r²SCAN predicts that Cs2Cu3Se4 in Fmmm has a net moment of 0.00 μB per atom.